First-principles data

| Compound | Symmetry | System | Method | Remark | Result |
|---|---|---|---|---|---|
| HfLi2P2 | #164 | - | BEEF-vdW | doubtful: the pseudopotential, basis or grid may have caused an error | lowest optical phonon at the zone centre (negative if imaginary) 138.7 cm⁻¹ |
| Pb4SSe2Te | #123 | +1% equibiaxial strain in (001) | GFN1-xTB (tight binding) | - | volume 26.9 Å³ per atom |